Computed values

According to PBEsol, rhombohedral Al$_{3}$GaIn$_{3}$Sb$_{7}$ [R3m] has a theoretical density of 5.079 g/cm3, an average nearest-neighbor distance of 2.711 angstrom, a lattice parameter a of 4.466 angstrom, a c-axis length of 76.52 angstrom and an avg. NN distance at the Sb site (4 neighbors) of 2.736 angstrom. At the PBEsol level, cubic Si$_{7}$Ge [P$\bar{4}$3m] shows a theoretical density of 2.746 g/cm3, an average nearest-neighbor distance of 2.361 angstrom, a lattice parameter a of 5.461 angstrom and an avg. NN distance at the Ge site (4 neighbors) of 2.389 angstrom.